First-principles data

| crystal | space group | system | functional | remark | result |
|---|---|---|---|---|---|
| Hf2TiMoN4 | P2/m | - | HSE06 | - | atomic volume 10.6 Å3/atom |
| AgB | R-3m | - | r2SCAN+rVV10 | doubtful | ⟨vF⟩ 8.786 10⁵ m/s |
| AgBO2 | C2/c | - | r2SCAN+rVV10 | without LO-TO splitting | highest optical phonon frequency at Γ 1242 cm⁻¹ |
| Sn2TaSe4Te2 | C2/m | (001) biaxial strain, ε = +1% | MS-B86bl | - | theoretical electronic band gap 0.00 eV |
| Hf3Ir2Cu | P4/mmm | - | optB86b-vdW | - | enthalpy of formation -0.69 eV/atom |
| Cs2HgSe2 | I4/mmm | - | SOGGA11 | - | orientationally averaged electronic relative permittivity εr,∞ 3.222; mean long-wavelength refractive index 1.795 |
| In2AlP2As | P3m1 | - | PBEsol | - | theoretical electronic band gap 0.95 eV |
| BaSr2Sb2 | P-3m1 | - | PBEsol | - | B0 29 GPa |
| BaLaNi2As2 | P-3m1 | - | LDA | - | density of states within about 0.2 eV of the Fermi energy 0.442 states/eV per atom |
| TiSi3C4 | Amm2 | +2% biaxial strain in the (001) plane, other dimensions held | GFN1-xTB (tight binding) | - | energy difference ΔE with respect to the unstrained lattice 11.39 meV atom⁻¹; half-trace of the in-plane stress tensor (compression negative) 7.734 GPa |
| B3As2Sb | I-4m2 | (001) biaxial strain, ε = +1% | OFR2 | - | energy difference ΔE with respect to the unstrained lattice 2.358 meV atom⁻¹; half-trace of the in-plane stress tensor (compression negative) 2.540 GPa |
| GaSb2BP4 | Pm | - | HSE06 | - | enthalpy of formation -0.06 eV/atom |
| potassium sodium niobate | R3m | - | PBEsol | - | atomic volume 12.6 Å3/atom |
| Ti2Nb2VFe | C2/m | - | RPA@r2SCAN | - | enthalpy of formation 0.02 eV/atom |
| Pd4AuIn | C2/m | - | HSE06 | - | theoretical electronic band gap 0.00 eV |
| TiRuNi2 | P4/mmm | - | HSE06 | - | theoretical electronic band gap 0.00 eV |